Task: estimate the HSE06 on r²SCAN+rVV10 geometries result for polar Pca2₁ HfO2 containing La on 6.25% of cation sites together with compensating O-site vacancies on 1.56% of O sites (clamped to the polar phase's (001) plane at +3% biaxial strain, in its own lowest orientation, one quasi-random Hf30La2O63 cell) (remark: not checked against measurements).
Answer: theoretical energy band gap (counting any defect levels) 5.2 eV

Task: estimate the LDA result for a rutile-type TiO2–HfO2 superlattice with (101) interfaces (3 and 1 cation planes in turn, stress-free, space group P21/c, the ideal rutile cell's axes) (remark: the same calculation in PBEsol on the r2SCAN+rVV10 structure missed its lab check; the rutile cell can't hold a distortion that may lower it).
Answer: optical dielectric constant along the a axis 6.58, high-frequency relative permittivity ε_∞ in the b direction 6.67 and c-axis electronic dielectric constant 7.63

Q: What does RPBE on rescaled PBEsol geometries give for a kink in the close-packed type-B ledge, whose riser is a triangular microfacet, on the (111) surface of Pt (platinum) in Fm-3m (unreconstructed, from the vicinal (13 15 7) surface with kinks 9.7 Å apart and terraces 8.0 Å wide) (remark: the same calculation in r2SCAN+rVV10 missed its lab check; not converged with the slab's thickness or the k-mesh)?
A: The energy cost of forming a single kink is 257 meV, the estimated mean kink–kink distance for noninteracting thermal kinks at T = 25 °C is 3100 nm, the estimated mean kink–kink distance for noninteracting thermal kinks at T = 200 °C is 76 nm and the estimated mean kink–kink distance for noninteracting thermal kinks at T = 400 °C is 12 nm.

Task: estimate the r2SCAN result for a Zn atom (bonded to 5 O; 3.54 Å from the defect) at interstitial H (charge -1; as H on metal; nearest metals In at 1.9 Å, In at 1.9 Å, In at 3.2 Å, In at 3.2 Å and In at 3.5 Å) in amorphous oxide of In and Zn in the atomic ratio 5:1 (remark: not checked against measurements; a learned potential made the glass; usually not the lowest form at this charge; includes a lasting rearrangement of the glass; without the cell's charged background, about 0.2 eV higher per unit of positive charge; with the core hole its sign may differ).
Answer: initial-state Zn 1s core-level binding energy shift relative to the Zn average in the defect-free film -0.56 eV and initial-state contribution to the Zn 1s binding energy shift, referenced to the same atom with no defect present 0.02 eV

Task: estimate the PBEsol ΔSCF on r²SCAN geometries result for Se on S's site next to interstitial H in 2H-MoS2 in P63/mmc (2H polytype, at the measured lattice, charge -1, atom: S with 1 H at 1.44 Å and 3 Mo at 2.43 to 2.73 Å, 1.4 Å from the defect) (remark: such values missed their lab check, which had only other elements).
Answer: S 2p BE shift vs. pristine crystal 0.01 eV

Task: estimate the RPBE//rev-vdW-DF2 result for H2O adsorbed on Ru(10-15) precovered with 1.2 chd per nm² (1.69 nm² cell, chd: 1,3-cyclohexadiene) (remark: the same calculation in rev-vdW-DF2 missed its lab check on clean surfaces; the clean surface's cell may differ in width).
Answer: E_ads − E_ads(clean surface), positive if weaker 0.23 eV

Q: What does rev-vdW-DF2 give for SiHCl3(ad) → SiHCl2(ad) + Cl(ad) on RuSi(110) (CsCl prototype, Ru/Si-terminated) with Ru precoverage 16.5 nm⁻² (0.97 nm² cell) (remark: this method missed its lab check on clean surfaces' barriers; the program warned about an electronic state; the saddle is mainly another motion than the bond's breaking; further bonds break past the saddle)?
A: The saddle-point energy with respect to the gaseous reactant is -0.61 eV.

Q: What does r2SCAN give for the oxygen vacancy with added hydrogen near the interface between HfO2 and (001) germanium (0.4 Å into the amorphous HfO2 from interface 1, the upper (001) face of Ge against HfO2) (remark: one site in one model; the passivant doesn't stay bonded at the defect; this method missed its lab check)?
A: The d(O-H), q = +1 is 0.982 angstrom, the O-H stretch harmonic vibrational frequency in the +1 charge state is 3390 cm^-1, the fundamental O-H stretch frequency (anharmonic), charge state +1 is 3099 cm^-1, the O-D stretch frequency in the harmonic approximation, charge state +1 is 2468 cm^-1 and the anharmonic O-D stretch wavenumber at charge state +1 is 2316 cm^-1.

Task: estimate the harmonic transition-state theory on RPBE//rev-vdW-DF2 result for the reaction H2* + Cl* → HCl* + H* on Hf/N-terminated HfN(100) (remark: freeing the products takes more than this barrier; the path's real top is probably higher; probably too high; only an estimate, as no saddle converged; a reactant or product has no intact minimum).
Answer: lg(k_f/s⁻¹) at 200 °C, site-normalised, unit coverages -7.1, lg(k_f/s⁻¹) at 300 °C, site-normalised, unit coverages -3.7 and lg(k_f/s⁻¹) at 400 °C, site-normalised, unit coverages -1.2

Q: What does PBEsol give for Mo replacing Al at the Σ9 (221) symmetric tilt boundary about [1-10] in CsCl-type NiAl (one solute atom per 0.74 nm²) (remark: not checked against measurements; the cut leaves faces that lie above the crystal's plain ones)?
A: The solute-induced change in the work of separation per solute atom in the Rice-Wang model, lowest-energy site on either fracture surface (negative = embrittling) is 0.04 eV.

Task: estimate the ωB97X-D3(BJ) result for the gas-phase formation of WO(CH3)3F and Al(CH3)2F from WO(CH3)2F2 and Al(CH3)3 via ligand exchange.
Answer: 298 K reaction entropy at 1 bar 19.2 J/(mol K) and ZPE contribution to the enthalpy of reaction 1.2 kJ mol⁻¹

Q: What does r²SCAN+rVV10 give for the band of the C-O stretch of CO bonded to Ru (the lower in wavenumber of 2 such; one mode per cell) at the reacting site after the step O-H* + RuCpEt(CO)2 → O-Ru(C5H5)(CO)2* + C2H6 on alpha-cristobalite SiO2 (101) surface carrying 4.9 × 10¹⁴ single silanols/cm² (1.6 nm² cell) (remark: the product may have lower forms)?
A: The average bond length for the stretching mode is 1.151 angstrom and the Cartesian force constant of the bonded pair projected onto the bond axis is 100.0 eV/Å².

Q: What does r²SCAN ΔSCF on HSE06 geometries give for a Hf atom (bonded to 5 O at 2.01 to 2.13 Å; 2.3 Å from the defect's centre; 1.0 Å into the amorphous HfO2 from the interface) at an O vacancy (charge 0; 0.4 Å into the amorphous HfO2 from the interface) in a stack of a-HfO2 on a-In3GaZn2O8 (remark: atoms' shifts narrowly missed their lab check; one small model of the interface; the frozen core made Hf's shifts 21% too large in test molecules)?
A: The Hf 4f chemical shift from the average binding energy in the bulk-like region of the amorphous HfO2 in the absence of the defect is 0.08 eV.

Task: estimate the HISS result for an O-vacancy defect with NH added, near the a-HfO2/a-SiO2 heterointerface (0.3 Å into the amorphous HfO2 from interface 1) (remark: one site in one model; a metastable level in HSE06; the glass itself may hold the carrier; the same calculation in HSE06 missed its lab check).
Answer: 0/-1 CTL referenced to the VBM of amorphous HfO2 6.10 eV

Q: What does one-shot HSE06 on r²SCAN+rVV10 orbitals and geometries give for an isolated slab with 6 metal-atom layers built from bulk P21/c ZrO2 in the (-111) orientation (with 2 H2O taken up on each face, doped with 1 Sr for Zr and 1 O vacancy per 44 Å² cell, dopants in the outermost cation layer) (remark: not checked against measurements; includes a lasting rearrangement of the host; sensitive to the arrangement of H; the k-mesh can miss a band edge)?
A: The depth of the valence band maximum below the vacuum level of the face near the dopants is 6.53 eV, the VBM depth below the far-side vacuum level is 7.37 eV, the surface electron affinity on the side of the slab closer to the dopants is 1.14 eV, the E_EA at the face opposite the dopant side is 1.98 eV and the theoretical energy band gap (counting any surface states) is 5.4 eV.

Q: What does r2SCAN give for near-interfacial O_i defect in an a-HfO2/a-Al2O3 stack (5.5 Å into the amorphous Al2O3 from interface 1, bonded to 1 Al + 1 O at charge +1, bonded to 3 Al at charge -2) (remark: one site in one model; a metastable level in HSE06; not converged with the cell's size; the same calculation in HSE06 missed its lab check)?
A: The -1/-2 CTL referenced to the VBM of amorphous HfO2 is 1.02 eV.